When an O vacancy near the interface of amorphous HfO2 on amorphous In2O3 (6.5 Å into the amorphous In2O3 from interface 1) is calculated with r²SCAN (remark: one site in one model; one charge is only metastable; the glass itself may hold the carrier; the same calculation in HSE06 missed its lab check), the transition level above valence band of amorphous In2O3 (+1/0) is 1.66 eV.